Compound & System & Method & Remark & Result \\
\hline
the Σ21 (4-21)[11-2] symmetric tilt grain boundary in bcc Ta & - & LAK + Landauer transport & the same calculation in r2SCAN missed its lab check & specific resistance 0.775 fΩ m²; electron reflection coefficient R (mean) 56.2 %; Landauer conductance divided by cross-sectional area 0.7243 ×10¹⁵ S/m² \\
the Σ17 (410)[001] symmetric tilt grain boundary in fcc Al & - & PBEsol + Landauer transport & the same calculation in r2SCAN missed its lab check & specific resistance 0.293 fΩ m²; electron reflection coefficient R (mean) 30.9 %; Landauer conductance divided by cross-sectional area 1.055 ×10¹⁵ S/m² \\
Σ9 (11 11 -1)/(-1-11) asymmetrical [1-10] tilt grain boundary in fcc rhodium & - & r2SCAN + Landauer transport & this method missed its lab check; may not be converged & specific resistance 0.400 fΩ m²; 1 − T̄ for electrons incident from the (11 11 -1) grain (T̄ = mean transmission probability) 48.7 %; 1 − T̄ for electrons incident from the (-1-11) grain (T̄ = mean transmission probability) 46.3 %; Landauer conductance divided by cross-sectional area 1.187 ×10¹⁵ S/m² \\
the Al-rich antiphase boundary on (1 1 1) with displacement vector 1/2[1 -1 1] in CsCl-type NiAl & - & PBEsol + Landauer transport & the same calculation in r2SCAN missed its lab check on pure metals' clean boundaries & specific resistance 0.267 fΩ m²; electron reflection coefficient R (mean) 22.4 %; Landauer conductance divided by cross-sectional area 0.8402 ×10¹⁵ S/m² \\
the C54 TiSi2(001) / about 10 Å of melt-quenched TaN / C54 TiSi2(001) junction & mean of 3 small samples, listed from the bottom up, close-packed rows parallel, with a the shortest axis and c the longest & r2SCAN + Landauer transport & this method missed its lab check on sharp joins of pure metals; a learned potential made the glass & specific resistance 5.78 fΩ m² \\
the asymmetric 37° grain boundary (-1 -1 2 1)/(-1 1 0 0) in hcp Ru & - & LAK + Landauer transport & the same calculation in r2SCAN missed its lab check & specific resistance 0.869 fΩ m²; 1 − T̄ for electrons incident from the (-1 -1 2 1) grain (T̄ = mean transmission probability) 58.3 %; 1 − T̄ for electrons incident from the (-1 1 0 0) grain (T̄ = mean transmission probability) 54.6 %; Landauer conductance divided by cross-sectional area 0.6494 ×10¹⁵ S/m² \\
bcc Mo(110) / 14.2 O atoms per nm² / bcc W(110) junction & stacking listed from the bottom, up to 0.3% strain, close-packed rows aligned & r2SCAN + Landauer transport & this method missed its lab check on sharp joins of pure metals; an idealized interface & specific resistance 4.68 fΩ m²; electron reflection coefficient R (mean), bottom Mo side incidence 84.9 %; mean electron reflection probability for incidence from the upper W 78.4 %; Landauer conductance divided by cross-sectional area 0.1743 ×10¹⁵ S/m² \\
bcc Mo(110) / D019 Al3Y(0001) junction & listed bottom to top, common cell with 20:4 surface unit cells, peak strain 2.4%, successive crystals' close-packed directions rotated 24° & r2SCAN + Landauer transport & this method missed its lab check on sharp joins of pure metals; an idealized interface & specific resistance 1.99 fΩ m²; electron reflection coefficient R (mean), bottom Mo side incidence 74.5 %; average reflection probability of electrons arriving from the overlying Al3Y 45.3 %; Landauer conductance divided by cross-sectional area 0.3009 ×10¹⁵ S/m² \\
Σ5 (001) twist grain boundary in C11b MoSi2 & - & LAK + Landauer transport & the same calculation in r2SCAN missed its lab check on pure metals' clean boundaries; sensitive to the cell, as the crystal has few channels & specific resistance 57.2 fΩ m²; electron reflection coefficient R (mean) 85.5 %; Landauer conductance divided by cross-sectional area 0.01495 ×10¹⁵ S/m² \\
B1 ZrN (001)–FCC Ir (111) contact & listed bottom to top, common cell with 3:5 surface unit cells, peak strain 1.3%, successive crystals' close-packed directions rotated 14° & PBEsol + Landauer transport & the same calculation in r2SCAN missed its lab check on sharp joins of pure metals; an idealized interface & specific resistance 8.08 fΩ m²; average electron reflection probability R from the lower ZrN side 89.1 %; mean electron reflection probability for incidence from the upper Ir 94.1 %; Landauer conductance divided by cross-sectional area 0.1134 ×10¹⁵ S/m² \\
symmetric Σ17(334)[1-10] tilt boundary in face-centered cubic copper & - & LAK + Landauer transport & the same calculation in r2SCAN missed its lab check; a lower structure may exist; may depend on the cell's size & specific resistance 0.114 fΩ m²; electron reflection coefficient R (mean) 11.3 %; Landauer conductance divided by cross-sectional area 0.9883 ×10¹⁵ S/m² \\
rock-salt TiN(001) / CsCl-type RuAl(110) junction & listed bottom to top, common cell with 4:3 surface unit cells, peak strain 2.9%, successive crystals' close-packed directions rotated 11° & LAK + Landauer transport & the same calculation in r2SCAN missed its lab check on sharp joins of pure metals; an idealized interface & specific resistance 2.17 fΩ m²; average electron reflection probability R from the lower TiN side 70.4 %; average reflection probability of electrons arriving from the overlying RuAl 75.0 %; Landauer conductance divided by cross-sectional area 0.3350 ×10¹⁵ S/m² \\
sigma-3 asymmetric tilt grain boundary (11 11 -1)/(115) with tilt axis [1-10] in fcc Ir & - & PBEsol + Landauer transport & the same calculation in r2SCAN missed its lab check; may include another fault beside the boundary & specific resistance 0.325 fΩ m²; 1 − T̄ for electrons incident from the (11 11 -1) grain (T̄ = mean transmission probability) 39.4 %; 1 − T̄ for electrons incident from the (115) grain (T̄ = mean transmission probability) 40.3 %; Landauer conductance divided by cross-sectional area 1.227 ×10¹⁵ S/m² \\
hcp-Ti(0001)/bcc-Mo(110) interface & mean of 3 small samples, listed from the bottom up, matched at 14:15 surface cells, strained by up to 0.7%, close-packed rows parallel, with about 25% of the atoms exchanged at random between the two interfacial planes & r2SCAN + Landauer transport & this method missed its lab check on sharp joins of pure metals; the mixing is imposed, and needn't be stable; may not be converged & specific resistance 2.30 fΩ m² \\
the (20-25)[1-210] symmetric tilt grain boundary in hcp Zr & - & r2SCAN + Landauer transport & this method missed its lab check; may depend on the cell's size & specific resistance 1.76 fΩ m²; electron reflection coefficient R (mean) 49.8 %; Landauer conductance divided by cross-sectional area 0.2825 ×10¹⁵ S/m² \\
(10-13)[1-210] symmetric tilt grain boundary in AlB2-type TiB2 & - & LDA + Landauer transport & the same calculation in r2SCAN missed its lab check on pure metals' clean boundaries; its magnetic state is unsure & specific resistance 3.81 fΩ m²; electron reflection coefficient R (mean) 53.5 %; Landauer conductance divided by cross-sectional area 0.1403 ×10¹⁵ S/m² \\
junction with 6 atomic layers of NaCl-type TiN(001) sandwiched between bcc Mo(110) electrodes & written from the bottom layer up, lattice-matched with 7:5:7 surface cells, strains up to 2.6%, close-packed rows misoriented by 9° at the lower interface and 9° at the upper & r2SCAN + Landauer transport & this method missed its lab check on sharp joins of pure metals; an idealized interface & specific resistance 1.48 fΩ m²; electron reflection coefficient R (mean) 64.3 %; Landauer conductance divided by cross-sectional area 0.4335 ×10¹⁵ S/m² \\
the fcc Rh(111) / C49 ZrSi2(001) junction & listed from the bottom up, matched at 17:4 surface cells, strained by up to 2.2%, each crystal's close-packed rows turned from the last one's by 11° & PBEsol + Landauer transport & the same calculation in r2SCAN missed its lab check on sharp joins of pure metals; an idealized interface; may not be converged & specific resistance 3.39 fΩ m²; electron reflection coefficient R (mean), bottom Rh side incidence 90.7 %; average reflection probability of electrons arriving from the overlying ZrSi2 46.1 %; Landauer conductance divided by cross-sectional area 0.2020 ×10¹⁵ S/m² \\
fluorite-type CoSi2(111)/H (8.2 nm⁻²)/CoSi2(111) junction with both leads Si-terminated & aligned leads with parallel close-packed rows, layers given bottom to top & r2SCAN + Landauer transport & this method missed its lab check on sharp joins of pure metals; an idealized interface & specific resistance 2.52 fΩ m²; electron reflection coefficient R (mean) 67.6 %; Landauer conductance divided by cross-sectional area 0.2683 ×10¹⁵ S/m² \\
fcc Ir(111)/TiN(001)/fcc Ir(111) junction with 6 atomic layers of rock-salt TiN & stacking sequence from the bottom, 16:11:16 surface-cell match, coherency strain at most 2.4%, relative azimuthal rotation of close-packed rows between neighbours 4° then 4°, twin relationship between the leads & r2SCAN + Landauer transport & this method missed its lab check on sharp joins of pure metals; an idealized interface & specific resistance 6.82 fΩ m²; electron reflection coefficient R (mean) 92.8 %; Landauer conductance divided by cross-sectional area 0.1362 ×10¹⁵ S/m² \\
Σ43 (335)[1-10] symmetric tilt grain boundary in CsCl-type IrAl & - & PBEsol + Landauer transport & the same calculation in r2SCAN missed its lab check on pure metals' clean boundaries; may not be converged & specific resistance 3.42 fΩ m²; electron reflection coefficient R (mean) 52.7 %; Landauer conductance divided by cross-sectional area 0.1543 ×10¹⁵ S/m² \\
the (102) twin boundary in C54 TiSi2 & with a the shortest axis and c the longest & PBEsol + Landauer transport & the same calculation in r2SCAN missed its lab check on pure metals' clean boundaries & specific resistance 1.69 fΩ m²; electron reflection coefficient R (mean) 50.8 %; Landauer conductance divided by cross-sectional area 0.2996 ×10¹⁵ S/m² \\
the fcc Cu(111) / 15 atomic planes of Ta-terminated rock-salt TaN(111) / fcc Cu(111) junction & listed from the bottom up, matched at 13:9:13 surface cells, strained by up to 1.5%, each crystal's close-packed rows turned from the last one's by 14° then 14°, the two leads twinned & r2SCAN + Landauer transport & this method missed its lab check on sharp joins of pure metals; an idealized interface & specific resistance 3.94 fΩ m²; electron reflection coefficient R (mean) 81.4 %; Landauer conductance divided by cross-sectional area 0.2068 ×10¹⁵ S/m² \\
Σ41 (443)[1-10] symmetric tilt grain boundary in bcc Mo & - & PBEsol + Landauer transport & the same calculation in r2SCAN missed its lab check & specific resistance 0.859 fΩ m²; electron reflection coefficient R (mean) 51.7 %; Landauer conductance divided by cross-sectional area 0.6026 ×10¹⁵ S/m² \\
Si-terminated fluorite CoSi2(111) / CsCl-type IrAl(110) junction & listed from the bottom up, strained by up to 2.3%, each crystal's close-packed rows turned from the last one's by 9° & PBEsol + Landauer transport & the same calculation in r2SCAN missed its lab check on sharp joins of pure metals; an idealized interface & specific resistance 5.05 fΩ m²; average electron reflection probability R from the lower CoSi2 side 83.0 %; average reflection probability of electrons arriving from the overlying IrAl 57.8 %; Landauer conductance divided by cross-sectional area 0.1393 ×10¹⁵ S/m² \\
Ir/Ti/Ir sandwich with fcc (111) leads and a 2-plane hcp Ti(0001) spacer & stack listed bottom to top, 16:13:16 surface unit cells, maximum strain 1.8%, twist between close-packed rows of successive crystals 14° then 14°, leads aligned & r2SCAN + Landauer transport & this method missed its lab check on sharp joins of pure metals; an idealized interface; a layer is distorted or partly rebuilt; a lower structure may exist & specific resistance 1.87 fΩ m²; electron reflection coefficient R (mean) 78.0 %; Landauer conductance divided by cross-sectional area 0.4173 ×10¹⁵ S/m² \\
bcc W(110) / 4 atomic planes of hcp Ti(0001) / hcp Ru(0001) junction & written from the bottom layer up, lattice-matched with 10:9:12 surface cells, strains up to 3.8%, close-packed rows misoriented by 0° at the lower interface and 29° at the upper & r2SCAN + Landauer transport & this method missed its lab check on sharp joins of pure metals; an idealized interface & specific resistance 3.24 fΩ m²; electron reflection coefficient R (mean), bottom W side incidence 69.7 %; mean electron reflection probability for incidence from the upper Ru 86.1 %; Landauer conductance divided by cross-sectional area 0.2401 ×10¹⁵ S/m² \\
fcc Rh(111) / D022 Al3Nb(112) junction & listed bottom to top, common cell with 13:3 surface unit cells, peak strain 2.4%, successive crystals' close-packed directions rotated 21° & r2SCAN + Landauer transport & this method missed its lab check on sharp joins of pure metals; an idealized interface; sensitive to the cell, as the crystal has few channels; it has moments that may be an artifact & specific resistance 9.29 fΩ m²; electron reflection coefficient R (mean), bottom Rh side incidence 96.9 %; average reflection probability of electrons arriving from the overlying Al3Nb 28.7 %; Landauer conductance divided by cross-sectional area 0.06761 ×10¹⁵ S/m² \\
the asymmetric 35° grain boundary (4 -7 7)/(-8 -3 3) in D022 Al3Ti & - & LAK + Landauer transport & the same calculation in r2SCAN missed its lab check on pure metals' clean boundaries; a form of nearly equal energy has another resistance; without spin, though a magnetic state lies lower & specific resistance 2.38 fΩ m²; 1 − T̄ for electrons incident from the (4 -7 7) grain (T̄ = mean transmission probability) 55.2 %; 1 − T̄ for electrons incident from the (-8 -3 3) grain (T̄ = mean transmission probability) 56.4 %; Landauer conductance divided by cross-sectional area 0.2346 ×10¹⁵ S/m² \\
C11b WSi2(110) / 4 atomic planes of bcc Ta(110) / C11b WSi2(110) junction & written from the bottom layer up, lattice-matched with 3:7:3 surface cells, strains up to 1.9%, close-packed rows misoriented by 6° at the lower interface and 6° at the upper & LAK + Landauer transport & the same calculation in r2SCAN missed its lab check on sharp joins of pure metals; an idealized interface; sensitive to the cell, as the crystal has few channels & specific resistance 9.96 fΩ m²; electron reflection coefficient R (mean) 56.8 %; Landauer conductance divided by cross-sectional area 0.05704 ×10¹⁵ S/m² \\
the L12 Al3Sc(111) / Si-terminated fluorite NiSi2(111) junction & listed from the bottom up, matched at 3:7 surface cells, strained by up to 0.3%, each crystal's close-packed rows turned from the last one's by 11° & LAK + Landauer transport & the same calculation in r2SCAN missed its lab check on sharp joins of pure metals; an idealized interface & specific resistance 2.72 fΩ m²; average electron reflection probability R from the lower Al3Sc side 59.1 %; average reflection probability of electrons arriving from the overlying NiSi2 60.6 %; Landauer conductance divided by cross-sectional area 0.2199 ×10¹⁵ S/m² \\
asymmetric 35.4° grain boundary (1 -4 1)/(-11 -4 5) (Σ27) in fcc Au & - & PBEsol with spin–orbit coupling + Landauer transport & the same calculation in r2SCAN missed its lab check; a form of nearly equal energy has another resistance & specific resistance 0.261 fΩ m²; 1 − T̄ for electrons incident from the (1 -4 1) grain (T̄ = mean transmission probability) 19.0 %; 1 − T̄ for electrons incident from the (-11 -4 5) grain (T̄ = mean transmission probability) 18.3 %; Landauer conductance divided by cross-sectional area 0.7124 ×10¹⁵ S/m² \\